Q: What does GGA-PBEsol give for H_{i}^{×} in Ti3NbO8 (space group Cmmm, #65) (periodic cell with 24 atoms)?
A: The average DOS within approximately ±0.4 eV of the Fermi level is 0.406 states/eV per atom.

Q: What does PBE+D3(BJ) give for TaSTe (space group R3m, #160)?
A: The volume per atom is 22.2 Å³/atom.

Task: estimate the PET-OMat-S (machine-learned potential) result for Ni2GeSi (space group P21).
Answer: volume per atom 12.3 Å³/atom

Q: What does PBE+D3(BJ)+SOC give for Sr2RbKCl6 (space group Cmmm, #65)?
A: The m_e* is 0.44 m_e.

Q: What does GGA-PBEsol give for CdSrBa4O6 (space group Pmmm, #47)?
A: The volume per atom is 18.6 Å³/atom.

Q: What does PBE+rVV10L give for In4ScAlAs5N (space group P3m1)?
A: The calculated energy band gap is 0.00 eV.

Task: estimate the WC result for Al4GaP3As2(11-20) (space group R3m, #160) (7.9-Å-thick slab) (remark: doubtful: it includes the strain energy of another functional's geometry).
Answer: E_surf 0.89 J m-2

Q: What does revPBE give for Cd3Ca(111) (space group Pm-3m, #221) (10.5-Å-thick slab)?
A: The work function Φ is 2.81 eV.

Q: What does GGA-PBE give for B2 iron rhodium(110) (17.0-Å-thick slab)?
A: The net magnetic moment μ is 2.12 Bohr magnetons per atom.

Task: estimate the GGA-PBEsol result for a 2D sheet of GaSe (gallium selenide).
Answer: electron affinity 3.78 eV

Q: What does PBE+D3(BJ) give for a 2D sheet of SnTiSe4 (space group P2/m, #10) (number of layers: 2)?
A: The cleaving energy is 0.43 J m-2.

Task: estimate the LDA result for a neutral H interstitial in MnPS3 (space group C2/m) (30-atom cell) (remark: doubtful).
Answer: total spin magnetic moment of the cell 0.015 μB and largest local magnetic moment (spin contribution) 3.917 μB

Q: What does GGA-PBEsol give for Ag2Na2TeSe (space group P4mm, #99)?
A: The Hill-averaged shear modulus G_H is 15.24 GPa, the isotropic Young's modulus in the Voigt–Reuss–Hill (VRH) scheme is 40.12 GPa, the C11 is 67.80 GPa, the C12 is 13.33 GPa, the C13 is 27.14 GPa and the C33 is 57.21 GPa.

Task: estimate the PET-OMat-S (machine-learned potential) result for a neutral Sc vacancy in ScZnInO4 (space group R3m) (28-atom cell, from the pure elements).
Answer: defect formation enthalpy ΔH_f 11.99 eV

Task: estimate the rSCAN result for Al_{Si} in Si4GeC3 (space group P-43m, #215) (substitution level 1/16).
Answer: average DOS within approximately ±0.4 eV of the Fermi level 0.170 states/eV per atom

Q: What does revTPSS give for orthorhombic cesium lead bromide(010) (9.1-Å-thick slab) (remark: doubtful: it includes the strain energy of another functional's geometry)?
A: The E_surf is 0.15 J m-2.